Simulation summary

IrMgLa₂O₆ [No. 148] by HSE06 => computed band-gap energy 1.20 eV
InTaP₂O₈ [No. 12] by HSE06 => computed band-gap energy 3.60 eV
SnSrBa₂S₄ [No. 74] by r2SCAN+rVV10 => computed band-gap energy 1.83 eV
LaBa₂SbO₆ [No. 201] by HSE06 => computed band-gap energy 5.81 eV
Ba2NiPt3Sn4 [P-4m2] by r2SCAN => computed band-gap energy 0.00 eV
La6CO2N2 [C2/m] by HSE06 => computed band-gap energy 0.00 eV
C16H13N3O6S [P-1] by r2SCAN+rVV10 => computed band-gap energy 2.63 eV
Ba2TiSe2S2 [I4/mmm] by GW (G0W0@HSE06) => computed band-gap energy 0.81 eV
La₆Sb₂Te₃Se [No. 12] by HSE06 => computed band-gap energy 0.00 eV
Ba3CrSb2O9 [P-3m1] by HSE06 => computed band-gap energy 0.00 eV
C₂₂H₁₈O₈ [No. 2] by HSE06 => computed band-gap energy 3.57 eV
NiPt [R-3m] by r2SCAN => computed band-gap energy 0.00 eV [experiment: Pt0.5Ni0.5 (alloy, disordered fcc, Fm-3m): band gap = 0 eV (a metal, no gap)]
Cu₃KP₃O₈F₆ [No. 15] by HSE06 => computed band-gap energy 4.27 eV
Fe₂NiKCl₈ [No. 12] by r2SCAN+U+rVV10 => computed band-gap energy 0.00 eV
Sc₂YS₄ [No. 63] by HSE06 => computed band-gap energy 0.00 eV
Ag2HgSiS4 [I-42m] by GW (G0W0@r2SCAN) => computed band-gap energy 1.58 eV
TlCrGeTe3 [P21/m] by HSE06 => computed band-gap energy 0.06 eV
C₄H₁₆N₂O₁₀ [No. 2] by HSE06 => computed band-gap energy 6.30 eV
Ni₂ZnSrF₈ [No. 65] by HSE06 => computed band-gap energy 6.24 eV
MnCdTl₂Br₆ [No. 148] by HSE06 => computed band-gap energy 3.01 eV
RaSiO₄H₂ [No. 14] by r2SCAN => computed band-gap energy 4.80 eV
CuGa₂Se₄O₁₂ [No. 14] by r2SCAN+rVV10 => computed band-gap energy 1.74 eV
SnInSb [No. 156] by HSE06 => computed band-gap energy 0.00 eV
PbAg₂SrCl₆ [No. 148] by HSE06 => computed band-gap energy 4.50 eV